Simulation summary

Formula & Symmetry & Case & Theory & Remark & Result \\
\hline
an S vacancy with added F near the interface of amorphous Al2O3 on monolayer MoS2 & - & 1.5 Å into the monolayer MoS2 from interface 1 & HSE06+D3(BJ) & one site in one model; a broken-symmetry spin state; not checked against measurements & energy released on binding a free F atom, with the defect in charge state -1 both before and after 3.74 eV \\
tantalum(III) nitride & P-62m, hexagonal & sulfur trapped by the nitrogen vacancy, S adjacent to 5 Ta and 2 N & PBEsol on rescaled r²SCAN geometries & not checked against measurements; the small cell strains the interstitial, raising its energy & ZPE-uncorrected E_bind(S_i–vacancy) with attraction taken as positive 3.82 eV; Eb(S–vacancy) for interstitial S (positive = bound, incl. r²SCAN ZPE) 3.82 eV \\
F-transfer step from adsorbed AlHF2 to the Pt(111) surface, AlHF2* → AlHF* + F* & - & - & harmonic transition-state theory on r²SCAN+rVV10//rev-vdW-DF2 & the same calculation in rev-vdW-DF2 missed its lab check on barriers; no saddle was found on the path & decadic logarithm of the forward rate coefficient in s⁻¹ at 200 °C 0.1; decadic logarithm of the forward rate coefficient in s⁻¹ at 300 °C 2.5; decadic logarithm of the forward rate coefficient in s⁻¹ at 400 °C 4.2; log10 of the site-normalized backward rate constant in s⁻¹ at unit coverages, 300 °C 13.1; log10 of the reaction probability per incident gas molecule at 300 °C -2.6 \\
non-crystalline In–Ga–Zn oxide with [In]:[Ga]:[Zn] = 4:1:1 & - & O atom (bonded to 1 In, 1 Ga and 1 Zn; 3.25 Å from the defect) at an O vacancy holding one H (charge +1; as H on metal; the missing O was bonded to 2 In, 1 Ga and 1 Zn; nearest metals Ga at 1.6 Å, Zn at 2.1 Å, In at 2.4 Å, In at 2.5 Å and Ga at 3.2 Å) & LAK on r²SCAN geometries & such values missed their lab check; a learned potential made the glass & C_Q (e²qQ/h) of ¹⁷O 4.85 MHz \\
wurtzite-structure AlN containing 16.7 at.% magnesium and 16.7 at.% titanium relative to total cations & - & (0001) film, 0% biaxial strain, one Al32Mg8Ti8N48 SQS, lowest-barrier unconstrained switching path found, 48 f.u. & r2SCAN & not checked against measurements & ferroelectric switching barrier 66.7 meV per formula unit \\
hafnium metal & P63/mmc, hexagonal & vacancy-assisted platinum migration, substitutional on the Hf site, paired with V_Hf & PBEsol on r²SCAN geometries & the same calculation in r2SCAN missed its lab check on differences between solutes & Q with thermal equilibrium vacancies 3.13 eV; Q at fixed vacancy concentration 0.77 eV \\
atomic Al adsorbed on Al-terminated NiAl(100) & - & - & rev-vdW-DF2 & - & shortest Al-Al bond length at the adsorbate/surface interface 2.62 angstrom \\
decomposition of HCl* to Cl* and H* on the (100) surface of RuAl, Al-terminated and precovered with 5.6 Cl per nm² & - & slab cell with a surface area of 1.07 nm² & RPBE//rev-vdW-DF2 & an adsorbed state may be short-lived; the search may have missed a lower arrangement of the layer & Ea from the adsorbed reactant 0.42 eV \\
the reaction SiH4* → SiH3* + H* on Si-terminated CoSi2(111) precovered with 6.3 CH2CHCH2 per nm² & - & 1.12 nm² cell & optB88-vdW//rev-vdW-DF2 & not checked against measurements; the surface itself rearranges; the layer rearranges into a higher form than its reference, and a lower one may exist; the search may have missed a lower arrangement of the layer & reaction energy at infinite separation of the adsorbed species 0.41 eV \\
hafnium(IV) oxide & Pca21, orthorhombic & silicon atom occupying a hafnium lattice site next to a silicon atom occupying a hafnium lattice site, charge -1, spin 1/2, about C1 symmetry, nucleus: Si with 6 O at 1.79 to 1.87 Å, part of the defect, 3.12 Å from the atom with the most spin & DD-PBE0 on HSE06 geometries & this charge is never the stable one; the electron may be partly the host's own; the isotropic part lacks core polarization & A_iso(²⁹Si) -39.0 MHz; ²⁹Si anisotropic hyperfine parameter b (with A∥ = a + 2b) -1.91 MHz \\
Hf(NMe2)4 adsorbed on bare diamond(100), with symmetric dimers (2×1) & - & not dissociated, surface concentration 0.99E14 cm-2 & r²SCAN+rVV10 & partly dissociated, with a bond stretched by over 18%; at best metastable, as a reacted form is lower in r2SCAN+rVV10 & sum of the net atomic Bader charges over the adsorbate 0.43 e; vacuum level shift upon adsorption -1.22 eV \\
initially bare amorphous InGaZnO4 surface with O replaced by 2 F (3.4 per nm²) & - & recoil ejection of ZnF from the surface, kick along the outward normal to the group ZnF as a whole with ligands that it shared with its neighbours, which has 2 Zn-O, 2 Zn-F and 1 F-Ga bonds to the surface and whose Zn lies 1.20 Å below the highest atom, 1.16 nm² cell at 0 K & r2SCAN & not checked against measurements; a learned potential made the glass & unrelaxed removal energy of neutral ZnF (all atoms fixed) 8.74 eV \\
amorphous In2O3 (a-In2O3) & - & O atom (bonded to 4 In; 3.14 Å from the defect) at an O vacancy holding two H (charge 0; as two H on metals; the missing O was bonded to 4 In; nearest metals In at 2.1 Å, In at 2.2 Å, In at 2.4 Å, In at 2.9 Å and In at 3.9 Å) & HSE06 on r²SCAN geometries & such values missed their lab check; a learned potential made the glass & C_Q (e²qQ/h) of ¹⁷O 3.47 MHz \\
initially bare W(110), then modified (added H: 1.2 per nm²) & - & recoil ejection of W from the surface, kick along the outward normal to the W atom, which has 10 W-W and 1 W-H bonds to the surface and lies 1.10 Å below the highest atom, 0.85 nm² cell at 0 K, one trajectory after a recoil of 11.1 eV & r²SCAN molecular dynamics & - & potential energy change at 164.27 fs 9.59 eV; potential energy change at 211.48 fs 9.75 eV; potential energy change at 267.52 fs 10.05 eV \\
aqueous oxidation of the Si-H bond of Si-H on the dimer of a nine-atom cage cut from Si(100) and capped with H (a cluster model of silicon) by H2O2 with NH3 & - & multi-step oxidation pathway, 3 extra explicit waters, 1 mol L⁻¹ pre-associated etchant & ωB97M-V/SMD//B3LYP-D4 & this method missed its lab check; probably too high, as this functional overestimates saddles with a long O-O bond & effective activation Gibbs energy at 25 °C (maximum rise above the lowest preceding minimum, reactants included) 117.3 kJ mol⁻¹; per-bond log10 TST rate (rate in s⁻¹) for 1 M preassociated etchant at T = 25 °C -7.8 \\
aluminium nitride & - & tungsten atom occupying an aluminum lattice site, charge +1, spin 1, about C3v symmetry, nucleus: W with 5 N at 1.97 to 2.72 Å, part of the defect and with the most spin & PBEsol on HSE06 geometries & - & spin density integrated over the atom's Voronoi cell 1.323 electrons \\